Compound  Symmetry  Case  Method  Remark  Result
gas-phase dissociative ionization e⁻ + YHEt2 → YHEt + C2H5⁺ + 2 e⁻  -  -  r²SCAN-D4//ωB97X-D3(BJ)  not checked against measurements  thermochemical threshold energy at 0 K 10.93 eV
amorphous InGaZnO_x (In/Ga/Zn molar ratio 4/1/1)  -  In atom (bonded to 5 O; 3.09 Å from the defect) at interstitial H (charge -1; as H on metal; nearest metals In at 1.9 Å, In at 2.0 Å, Ga at 2.8 Å, In at 3.0 Å and In at 3.1 Å)  LAK on r²SCAN geometries  such values missed their lab check, which had only other elements; a learned potential made the glass; usually not the lowest form at this charge  quadrupole coupling C_Q of ¹¹⁵In -171 MHz
amorphous In-Ga-O with In:Ga = 1:2  -  O atom (bonded to 2 In and 1 Ga; 3.25 Å from the defect) at an O vacancy (charge +2; the missing O was bonded to 4 In; nearest metals In at 2.0 Å, In at 2.2 Å, In at 2.5 Å, Ga at 3.2 Å and In at 3.5 Å)  HSE06 on r²SCAN geometries  such values missed their lab check; a learned potential made the glass; includes a lasting rearrangement of the glass  quadrupole coupling C_Q of ¹⁷O 5.58 MHz
orthorhombic ZrSi2  Cmcm  Zr-rich by 0.2 at.%  PBEsol + dilute-defect thermodynamics  the same calculation in r2SCAN missed its lab check on diffusion in compounds  effective activation energy at 300 °C of diffusion by the Si vacancy, formation plus migration (along a) 1.39 eV; effective activation energy at 300 °C of diffusion by the Si interstitial, formation plus migration (along a) 4.89 eV
a 5-atom Rh cluster on α-cristobalite SiO2(101) with 4.9 Cl per nm²  -  -  r²SCAN+rVV10  this method missed its lab check; reactions weren't searched for, so a lower one may exist  energy of a form that breaks surface bonds, relative to the lowest intact form -1.14 eV
polar Pca2₁ HfO2 containing Fe on 12.5% of cation sites together with compensating O-site vacancies on 3.12% of O sites  -  stress-free, Hf28Fe4O62 SQS supercell, one configuration  r²SCAN+rVV10  -  mean Born effective charge of Fe 3.64 e; mean Born effective charge of Hf 5.19 e; mean Born effective charge of O -2.58 e
Y + Re system (two neutral atoms in free space)  -  lowest state found, a positive value means Re is the positive end of the dipole  scalar-relativistic r²SCAN  -  dipole moment (0.35 Å apart) -1.90 D; dipole moment (0.4 Å apart) -2.94 D; dipole moment (0.45 Å apart) -3.69 D; dipole moment (0.5 Å apart) 0.12 D; dipole moment (0.6 Å apart) 2.35 D; dipole moment (0.7 Å apart) 1.56 D
gas-phase dissociative ionization e⁻ + GeEt2 → GeEt + C2H5⁺ + 2 e⁻  -  -  r²SCAN-D4//ωB97X-D3(BJ)  not checked against measurements  thermochemical threshold energy at 0 K 10.62 eV
rock-salt MgO with 4 Be for Mg in 16 formula units  -  lowest arrangement found, stress-free, space group Pmn21, pseudocubic axes a ≤ b ≤ c  PBEsol on r²SCAN+rVV10 geometries  this method missed its lab check  optical permittivity along a 3.12; optical permittivity along b 3.12; optical permittivity along c 3.13
C vacancy with 3 N in place of 3 Si beside it near the interface of SiO2 on the polar faces of 4H-SiC  -  depth 3.8 Å in the 4H-SiC, SiO2 on Si-face (0001), interface 1  HSE  one site in one model; this method missed its lab check  isotropic Si-29 hyperfine coupling of the atom with the most spin (charge state 0) -591.3 MHz
surface-bound CH3N on aluminum-terminated Al3Ta(110)  -  -  RPBE//rev-vdW-DF2  the same calculation in rev-vdW-DF2 missed its lab check  formation energy (against CH4(g), NH3(g) and H2(g)) 0.79 eV
bare TiN(100)  -  ordered monolayer of the thiol C12H26S (R-SH → RS* + ½ H2, R = dodecyl)  r²SCAN+rVV10 on rev-vdW-DF2 geometries  not checked against measurements; a small difference, which magnifies errors  reaction energy per added molecule (on going from 3.20 to 3.74 per nm², negative if favourable) -2.3 eV; reaction energy per added molecule (on going from 3.74 to 4.48 per nm², negative if favourable) -2.5 eV